Simulation summary

Calculations on P-4m2 InAlP2 doped with 6.8×10^20 cm^-3 S on P sites (3.12% substitution) (ordered alloy, neutral dopants in a periodic supercell, undoped r2SCAN lattice parameters, without SOC) with LAK on r²SCAN geometries (remark: the same calculation in HSE06 missed its lab check; the sampled k-points may miss some valleys) yield a Fermi level with the valence band maximum set to zero of 2.564 eV, an electron conductivity effective mass of 0.473 m0 and a Drude plasma frequency of 1.41 eV.
With HISS, we obtain for Si replacing Ga near the interface of an amorphous SiO2 layer on amorphous InGaZnO4 (within a-InGaZnO4, 3.0 Å beyond interface 2, first shell of 4 O) (remark: one site in one model; shallow levels aren't counted) a Fermi-level-independent charge state in the band gap of amorphous InGaZnO4 of 1 e.